First-principles data

* interstitial H near the interface of Si3N4 on Si(111), 0.9 Å into the amorphous Si3N4 from interface 1, bonded to 1 N at charge +1, bonded to 1 N at charge -1: DFT-HSE06 (remark: one site in one model; a metastable level; the H stays a proton, with its electrons on the stack's own atoms; this method missed its lab check) transition level above valence band of Si (0/-1) 1.02 eV, transition level below conduction band of Si (0/-1) 0.11 eV, transition level above valence band of amorphous Si3N4 (0/-1) 2.51 eV, transition level below conduction band of amorphous Si3N4 (0/-1) 1.94 eV
* α-Al2O3 (R-3c, no. 167), Co_Al defect, spin state with total moment 3 μB for defect charge -1 and 2 μB for defect charge -2: DFT-r2SCAN mass-weighted displacement ΔQ between the charge states (-1/-2) 1.08 amu^½ Å, largest displacement of an atom between the charge states (-1/-2) 0.07 Å
* NH-covered Al/Cu-terminated θ-CuAl2(101) surface, supercell area of 1.41 nm²: optB88-vdW//rev-vdW-DF2 (remark: not checked against measurements) mean formation energy per adsorbate (0.7 per nm², against NH3(g) and H2(g)) -0.80 eV, mean formation energy per adsorbate (4.3 per nm², against NH3(g) and H2(g)) -1.04 eV, mean formation energy per adsorbate (6.4 per nm², against NH3(g) and H2(g)) -0.96 eV, mean formation energy per adsorbate (8.5 per nm², against NH3(g) and H2(g)) -0.90 eV
* ZrO2 (polar orthorhombic, No. 29) doped with Zn and Mo on 6.25% and 6.25% of the cation sites respectively, σ = 0, Zr28Zn2Mo2O64 SQS (one configuration), homogeneous P reversal through Pbcm, O anions traversing the metal planes: DFT-r2SCAN (remark: the same calculation in r2SCAN+rVV10 missed its lab check; real films switch at far lower fields) intrinsic coercive field from the path's steepest slope (forward) 12.9 MV/cm, intrinsic coercive field from the path's steepest slope (backward) 11.8 MV/cm
* gaseous GaCl2(OCH2CF3), name: dichloro(2,2,2-trifluoroethoxo)gallium: binary-encounter-Bethe (BEB) theory on G0W0 levels//ωB97X-D3(BJ) (remark: not checked against measurements) electron energy at the peak of the ionization cross section 92 eV
* Hf(cyclo[CCHCHCHCH])(CH3)2Cp adsorbed on Si-terminated HfSi(210) (axes b < c < a): rev-vdW-DF2 (remark: an adsorbate's ring lies on the surface, and has nearly left its metal) net Bader charge on the adsorbate -1.16 e, work function change on adsorption (one adsorbate per 2.14 nm²) -0.44 eV, highest harmonic wavenumber of the adsorbate 3165 cm-1
* CoSi2 (Fm-3m, no. 225), Ga_Co defect: DFT-r2SCAN (remark: not checked against measurements) solution energy (against bulk Ga and bulk Co) 2.09 eV
* In-Ga-Zn oxide (amorphous, 2:3:1 metal atomic ratio), O atom (bonded to 2 In, 1 Ga and 1 Zn; to 2 In and 1 Zn without the defect; 3.14 Å from the defect) at an O vacancy (charge +2; the missing O was bonded to 3 In; nearest metals In at 2.2 Å, In at 2.4 Å, In at 2.7 Å, Ga at 2.8 Å and Zn at 3.3 Å): DFT-r2SCAN (remark: not checked against measurements; a learned potential made the glass; without the cell's charged background, about 0.2 eV higher per unit of positive charge; with the core hole its sign may differ) initial-state O 1s binding-energy shift (relative to its element's mean in the defect-free film) -0.57 eV, initial-state O 1s binding-energy shift (relative to the same atom without the defect) -0.15 eV
* fluorinated monoclinic HfO2(001), with 7.6 bridging F per nm², recoil ejection of O from the surface, kick 50° from the outward normal at a random open azimuth to the O atom, which has 2 O-Hf bonds to the surface and lies 0.21 Å below the highest atom, 1.06 nm² cell at 0 K: HSE06 on r2SCAN geometries (remark: not checked against measurements) frozen-atom removal energy (to take neutral O far away with every atom frozen) 9.47 eV
* interstitial H near the interface of Al2O3 on As-terminated GaAs(001), 8.8 Å into the GaAs from interface 1, the upper As-terminated (001) face of GaAs against Al2O3, bonded to 1 As + 1 Ga at charge +1, bonded to 1 Ga at charge -1: HISS (remark: one site in one model; shallow levels aren't counted) stable charge with the Fermi level at the VBM of GaAs 1 e, stable charge with the Fermi level at the CBM of GaAs -1 e
* single H trapped at an O vacancy in amorphous In–Nb–O with an In:Nb cation ratio of 5:1: HSE06 (relaxed in HSE06) (remark: a learned potential made the glass; not checked against measurements) standard deviation over sites of the lowest single-hop barrier (charge +1, from H on metal to a hydroxyl) 0.85 eV, standard deviation over sites of the lowest single-hop barrier (charge +1, H moves among the metals) 0.65 eV
* gas-phase reaction Cu(acac)(PF3) → Cu(acac) + PF3, acac: acetylacetonato: a collision-limit estimate on PBE0-D3(BJ) (remark: not checked against measurements) log10 of an upper bound on the high-pressure rate constant in s⁻¹ (200 °C) 2.6, log10 of an upper bound on the high-pressure rate constant in s⁻¹ (300 °C) 5.3, log10 of an upper bound on the high-pressure rate constant in s⁻¹ (400 °C) 7.3
* In2O3 (amorphous), O atom (of a hydroxyl; neighbours In at 2.14 Å (which has 5 O), In at 2.27 Å (6 O), In at 2.42 Å (6 O); H at 1.015 Å; 1.02 Å from the defect) at interstitial H (charge +1; as a hydroxyl; nearest metals In at 2.5 Å, In at 2.6 Å, In at 2.7 Å, In at 2.8 Å and In at 2.9 Å): HSE06 ΔSCF on r2SCAN geometries (remark: a learned potential made the glass; without the cell's charged background, about 0.2 eV higher per unit of positive charge) core-level O 1s binding-energy shift (relative to its element's mean in the defect-free film) 1.70 eV
* an N dangling bond (backed by two Si and one Ga) with added F near the interface of Si3N4 on the polar faces of Al0.25Ga0.75N, 1.3 Å into the amorphous Si3N4 from interface 1, the metal face, (0001), of Al0.25Ga0.75N against Si3N4: DFT-HSE06 (remark: one site in one model; one charge is only metastable; the glass itself may hold the carrier; a lower structure may be missing; the passivant also bonds to other atoms; the passivant doesn't stay bonded at the defect; the defect moves or rebonds away from this site; this method missed its lab check) transition level above valence band of Al0.25Ga0.75N (0/-1) 0.52 eV
* α-cristobalite SiO2(101) with a single-silanol density of 4.9 nm⁻², band of the Si-O stretch of OH bonded to Hf and Si (one mode per cell) at the reacting site after the step Hf-O-H* + TiCl4 → Hf-O-TiCl3* + HCl (earlier: HfCl4 binds at O-H and loses Cl as HCl, then H2O replaces the grafted group's Cl with OH, releasing HCl (three times)), 1.6 nm² surface cell: rev-vdW-DF2 (remark: such values missed their lab check in r2SCAN+rVV10; the product may have lower forms; less sure, as it couples to atoms that were held) harmonic wavenumber 788 cm-1
* hydroxylated β-Ga2O3(010) with a terminal-OH coverage of 5.8 per nm² and a bridging-OH coverage of 5.8 per nm², reaction O-Sn(iPr)(NMe2)2* + H2O → O-Sn(iPr)(NMe2)(OH)* + HNMe2 (co-reactant's ligand exchange; following O-H* + Sn(iPr)(NMe2)3 → O-Sn(iPr)(NMe2)2* + HNMe2; the grafted Sn is bonded to one O and two OH of the surface), 1.37 nm² supercell: rev-vdW-DF2//r2SCAN+rVV10 (remark: not checked against measurements; other bonds change too; the reference surface relaxed to a lower form) reaction energy (from the separated reactants to the separated products) -0.02 eV, desorption energy of the gaseous product 0.57 eV
* 4H-SiC, Mg_Si-P_C, 4H polytype, charge 0, spin 1/2, on the quasi-cubic site of C and the quasi-cubic site of Si, about Cs symmetry, nucleus: C with 4 Si at 1.88 to 1.90 Å, 2.83 Å from the atom with the most spin, mean of 2 alike: DD-PBE0 on HSE06 geometries isotropic ¹³C hyperfine coupling a 10.2 MHz, axial ¹³C hyperfine coupling b (A∥ = a + 2b) 6.97 MHz, net spin on the atom (in its Voronoi cell) 0.061 electrons
* bare Ta(110) surface, C atom (bonded to H and 2 C, and to 2 Ta of the surface) of intact adsorbed acetylacetone (enol), θ = 0.81 nm⁻²: r2SCAN ΔSCF on r2SCAN+rVV10 geometries (remark: not checked against measurements) core-level C 1s binding-energy shift (relative to C bonded to H and 2 C in gaseous Hacac, after adding the adsorbate-free surface's work function) -1.03 eV, initial-state part of the C 1s shift (relative to C bonded to H and 2 C in gaseous Hacac, after adding the adsorbate-free surface's work function) 2.02 eV, final-state (screening) part of the C 1s shift (relative to C bonded to H and 2 C in gaseous Hacac, after adding the adsorbate-free surface's work function) -3.05 eV
* diamond (C), S_C defect, spin state with total moment 0 μB for defect charge 0 and 1 μB for defect charge -1: DD-r2SCAN (remark: a lower electronic state was found; such values missed their lab check) vertical emission energy if radiative (electron capture at charge 0) 0.07 eV, vertical photoionization energy (electron release from charge -1) 0.53 eV, vertical emission energy if radiative (hole capture at charge -1) 5.05 eV, vertical photoionization energy (hole release from charge 0) 5.51 eV
* In-Ga-O in the amorphous phase (In:Ga at. ratio 2:1), O atom (bonded to 2 In and 1 Ga; 3.44 Å from the defect) at an O vacancy holding one H (charge +1; as H on metal; the missing O was bonded to 4 In; nearest metals In at 2.2 Å, In at 2.2 Å, In at 2.5 Å, In at 2.6 Å and Ga at 3.6 Å): HSE06 on r2SCAN geometries (remark: such values missed their lab check; a learned potential made the glass) quadrupole coupling C_Q of ¹⁷O 4.49 MHz
* the gas-phase dissociative electron attachment e⁻ + Hf(allyl)(NMe2)3 → Hf(NMe2)3⁻ + allyl: B2GP-PLYP-D3(BJ)//ωB97X-D3(BJ) (remark: not checked against measurements) thermochemical threshold energy at 0 K 2.85 eV
* gas-phase oxidative addition Rh(MeCp) + CH4 → RhH(MeCp)(CH3): transition-state theory with Eckart tunneling on CCSD(T)//ωB97X-D3(BJ) (remark: the same calculation in ωB97M-V missed its lab check on rates; needs a change of spin, so may be far slower; may be far slower at low pressure; its basis overbinds saddles with such heavy atoms, so the barrier is probably too low) log10 of the rate constant in cm³ molecule⁻¹ s⁻¹ (100 °C, singlet path, high-pressure limit) -11.1, log10 of the rate constant in cm³ molecule⁻¹ s⁻¹ (200 °C, singlet path, high-pressure limit) -11.6, log10 of the rate constant in cm³ molecule⁻¹ s⁻¹ (300 °C, singlet path, high-pressure limit) -11.9, log10 of the rate constant in cm³ molecule⁻¹ s⁻¹ (400 °C, singlet path, high-pressure limit) -12.0
* InGaZnO4 (amorphous, quench rate = 3 K/ps), O atom (bonded to 2 In and 1 Zn; 3.84 Å from the defect) at an O vacancy holding one H (charge -1; as H on metal; the missing O was bonded to 3 Ga; nearest metals Ga at 1.7 Å, Ga at 2.0 Å, Ga at 2.2 Å, Ga at 3.0 Å and Zn at 3.3 Å): DFT-r2SCAN (remark: such values missed their lab check; a learned potential made the glass; metals trap two of the electrons, and in HSE06 such forms are almost never as stable as charge +1) quadrupole coupling C_Q of ¹⁷O 6.02 MHz, field-gradient asymmetry η 0.48
* reaction Si2H6* + Cl* → SiH3SiH2* + HCl* on Ru/Si-terminated CsCl-type RuSi(110) precovered with 7.2 Cl per nm², supercell area of 0.97 nm²: r2SCAN+rVV10//rev-vdW-DF2 (remark: the same calculation in rev-vdW-DF2 missed its lab check on clean surfaces' barriers; an adsorbed state may be short-lived; the surface itself rearranges; an adsorbate has partly split; the barrier may be far too high, as the path may not begin at the reactant's lowest pose; the layer rearranges into a higher form than its reference, and a lower one may exist) reverse activation barrier from the separately adsorbed products 1.09 eV
* HF-mediated splitting of the Sc–O bond in the Sc(OH)2(H2O)-OSi(OH)3 cluster model of scandium silicate in aqueous media, microsolvated by 3 extra waters, 1 mol/L etchant, metal binds the entering ligand first: ωB97M-V/SMD//B3LYP-D4 (remark: this method missed its lab check; includes the metal's uptake of water; the metal may hold too few waters; forms with a further bridge, which can be much lower, were left out) Gibbs energy of the reactant complex relative to the separated reactants (25 °C) -69.8 kJ/mol, Gibbs energy of the first transition state relative to the separated reactants (Sc-F forms, 25 °C) -38.9 kJ/mol, Gibbs energy of the intermediate relative to the separated reactants (with the bond whole and a new group other than water on the metal, 25 °C) -95.6 kJ/mol, Gibbs energy of the second transition state relative to the separated reactants (Sc-O breaks, 25 °C) -41.2 kJ/mol, Gibbs energy of the product complex relative to the separated reactants (25 °C) -79.5 kJ/mol
* B diffusion in the fcc Ir matrix, away from grain boundaries: DFT-r2SCAN (remark: this method missed its lab check) migration barrier of the interstitial B 2.40 eV
* In2O3 (Ia-3) with Te on 3.12% of the In sites (9.5×10²⁰ cm⁻³), periodic array of neutral dopants, site beside 6 O, at the undoped r2SCAN lattice, lowest competing form, site symmetry -3: DFT-r2SCAN (remark: not checked against measurements) energy relative to the preferred form with site symmetry 3 0.13 eV, mean nearest-neighbor distance of Te 2.176 Å, displacement of Te from the lattice site 0.00 Å
* the reactant complex of the gas-phase silylation CoCl2 + SiH2Cl2 → Co(SiHCl2)Cl + HCl, quartet: ωB97M-V//ωB97X-D3(BJ) (remark: not checked against measurements) enthalpy at 298 K relative to the separated reactants -37.1 kJ/mol
* AlH(CH3)2 adsorbed on the Al-terminated Al3Ta(110) surface precovered with 17.2 Al atoms/nm², supercell area of 1.4 nm²: optB88-vdW//rev-vdW-DF2 (remark: the same calculation in rev-vdW-DF2 missed its lab check on clean surfaces) adsorption energy (negative if bound) -1.21 eV, change in adsorption energy from the clean surface (positive if weaker) 0.44 eV
* the reaction Ta(CH3)2(NH)Cl2* → Ta(CH3)2Cl2* + NH* on N-terminated ε-TaN(10-11): rev-vdW-DF2 (remark: this method missed its lab check; the barrier may be far too high, as the path may not begin at the reactant's lowest pose; only an estimate, as no saddle converged) activation barrier from the adsorbed reactant 0.69 eV
* fragmentation of surface-bound Al(CH3CH(CH2)CH3)(Cp) into the adsorbates Al(Cp) and CH3CH(CH2)CH3 on IrAl(110) terminated by aluminum and iridium: harmonic transition-state theory on RPBE//rev-vdW-DF2 (remark: an adsorbate's ring lies on the surface, and has nearly left its metal; the barrier may be far too high, as the top wasn't joined to the reactant; no saddle, as the path falls straight to the products) log10 of the forward rate constant in s⁻¹ (200 °C) 2.1, log10 of the forward rate constant in s⁻¹ (300 °C) 4.2, log10 of the forward rate constant in s⁻¹ (400 °C) 5.6
* Si2Cl6* dissociation to SiCl2SiCl3* and Cl* on Mo/Si-terminated t-MoSi2(110): harmonic transition-state theory on r2SCAN+rVV10//rev-vdW-DF2 (remark: the same calculation in rev-vdW-DF2 missed its lab check on barriers; the barrier may be too low, as DFT didn't follow the whole path; it probably has a faster way to split) log10 of the forward rate constant in s⁻¹ (200 °C) 11.6, log10 of the forward rate constant in s⁻¹ (300 °C) 11.8, log10 of the forward rate constant in s⁻¹ (400 °C) 11.9, log10 of the backward rate constant in s⁻¹ (300 °C, per site at unit coverages) 3.0, log10 of the reaction probability per collision from the gas (300 °C) 0.0